DFT results

the aqueous cleavage of the Si-C bond of Si(OH)3-CH2CH2SiH3 (a cluster model of SiC or SiCO) by HF2⁻, 3 further explicit waters, etchant at 1 mol/L, direct path with no adduct by B3LYP-D4/C-PCM (remark: this method missed its lab check) => ΔG at 25 °C from the lower to the upper of the two points defining the ωB97M-V barrier 184.8 kJ/mol
anatase TiO2 supercell of 8 formula units with 1 Nd and 1 Ta substituting for Ti, relaxed to zero stress, lowest-energy configuration sampled by r2SCAN+rVV10 (remark: this method missed its lab check; functionals give different forms of the rutile cell; these methods wrongly put other TiO2 phases below rutile) => relative energy (rutile = 0) -55.4 meV per formula unit
ZnInGaO4 in R3m, Ti on Ga's site, ordered model, charge +1, no free-carrier scattering, 1e20 defects/cm³ by PBEsol (partly with r2SCAN force constants) + T-matrix and Boltzmann transport (remark: the same calculation in r2SCAN missed its lab check on dopants that give free carriers; the real, disordered material conducts heat much less well) => mode-averaged phonon scattering rate at 0.5 THz due solely to defect-induced mass disorder 0.00060 ns⁻¹, mode-averaged phonon scattering rate at 1 THz due solely to defect-induced mass disorder 0.0092 ns⁻¹, mode-averaged phonon scattering rate at 1.5 THz due solely to defect-induced mass disorder 0.048 ns⁻¹, mode-averaged phonon scattering rate at 2 THz due solely to defect-induced mass disorder 0.14 ns⁻¹, mode-averaged phonon scattering rate at 3 THz due solely to defect-induced mass disorder 0.33 ns⁻¹, mode-averaged phonon scattering rate at 4 THz due solely to defect-induced mass disorder 1.8 ns⁻¹
amorphous TiO2 with 4.1×10¹⁴ OH/cm², HfCl4 adsorbed on a full inhibitor layer of ethanol (bound by EtOH + OH* → C2H5O* + H2O; 4.1 per nm²), surface cell area 1.46 nm² by transition-state theory on r2SCAN+rVV10 (remark: not checked against measurements; one patch of a glass that a learned potential made; with estimated vibrations) => activation energy of non-dissociative desorption at 250 °C (Arrhenius) 1.83 eV, lg(A/s⁻¹) for desorption of the undissociated molecule, T = 250 °C 18.5, 150 °C rate constant for desorption as the intact molecule, as log10(k/s⁻¹) -3.3, 250 °C rate constant for desorption as the intact molecule, as log10(k/s⁻¹) 0.9, 350 °C rate constant for desorption as the intact molecule, as log10(k/s⁻¹) 3.7